First-principles data

CsCl-type VRu was studied in rev-vdW-DF2, where its density of electronic states g(E) within roughly 0.2 eV on either side of the Fermi level equals 1.675 states/eV per atom and its average electron speed at the Fermi level equals 2.957 10⁵ m/s.
orthorhombic In3SbTe2 [Immm] (pressure: 0.5 GPa) was studied in WC, where its density of electronic states g(E) within roughly 0.2 eV on either side of the Fermi level equals 0.297 states/eV per atom.
Within PBEsol, monoclinic BeCdSn2SbAs3 [Cm] is found to have a volume per atom of 26.1 Å³/atom.
hexagonal BaSr2BPO3 [P63mc] was studied in MS-PBEl, where its volume per atom equals 20.6 Å³/atom.
Within PBEsol, monoclinic RhCuTe4 [P2/m] (pressure: 8 GPa) is found to have a volume per atom of 21.2 Å³/atom.
trigonal PdHgS2 [P3m1] (constrained to the PtHgS2 lattice) was studied in PBEsol+DMFT, where its largest long-lived d-shell local moment in the paramagnetic state equals 0.034 μB and its maximum equal-time d-shell moment equals 1.023 μB.
monoclinic CaCd2Ga2N4 [Cm] was studied in r2SCAN+SOC, where its volume per atom equals 13.8 Å³/atom.
Nb5WC3N3 [P3m1] was studied in LDA, where its calculated E_gap equals 0.00 eV.